Simulation summary

Formula  Symmetry  Method  Result
Ni2Pd6Te  I4/mmm  DFT (PBEsol)  mean atomic volume 14.8 Å³ per atom
Fe3Ni2CuSi12  P4/mmm  DFT (r2SCAN)  enthalpy of formation -0.21 eV/atom